DFT results

## Ir5 Ta1(100) slab in Cmmm, t_film = 7.7 Å
r²SCAN+SOC results
electron work function: 5.13 eV

## ordered In0.5Al0.5Sb in R3m
PBEsol results
calculated band gap E_g: 0.40 eV

## Ga2S2Te in I41md, W substituting for Ga, 1 in 16
HSE06 results
remark: doubtful: a missing or small moment may come from starting with too little spin, or none
net magnetic moment of the simulation cell (spin only): 1 Bohr magnetons
maximum atom-resolved spin moment: 0.646 Bohr magnetons

## Sb4 Sn3 in C2/m, Bi on the Sn site (site 1 of 3), 1 in every 18 substituted
PET-OMat-S (machine-learned potential) results
ΔE_sub: 0.20 eV

## I4 In1 K2 Na1 in P2/m
HSE06 results
calculated maximum gap around the Fermi energy: 3.507 eV
calculated energy separation between the highest filled and lowest empty states: 3.507 eV

## orthorhombic BaGe2
HSE06 results
calculated maximum gap around the Fermi energy: 1.109 eV
calculated energy separation between the highest filled and lowest empty states: 1.109 eV
expt.: band gap 1.0 eV (orthorhombic)

## Nb2CrFe3 in P63/mmc
r²SCAN results
remark: doubtful
density of electronic states g(E) within roughly 0.4 eV on either side of the Fermi level: 0.955 states/eV per atom
spin polarisation near the Fermi level: -1.13 %
maximum atom-resolved spin moment: 2.491 Bohr magnetons

## Fe7InCN in F-43m
PBEsol+DMFT results
maximum PM-phase persistent d-shell moment: 2.857 Bohr magnetons
largest instantaneous d-shell moment m_inst: 2.988 Bohr magnetons

## Pb5 S6 Sn1(010) slab in C2/m, t_film = 12.5 Å
r²SCAN results
IP: 4.28 eV

## Al1 Ti3 Zn1 in Cmcm
HSE06 results
calculated band gap E_g: 0.00 eV

## Ag1 Al3 Ca3 Mg2 Tl6 in F222
SevenNet-l3i5 (machine-learned potential) results
remark: doubtful: it relaxed to a cell whose proportions differ from the given one's by over 8%
average volume per atom: 26.1 Å³/atom

## Na2MnP2O7 in P-1, Cd substituting for Na (5-fold site), 1 in 8
PBEsol results
ΔE_sub: 3.64 eV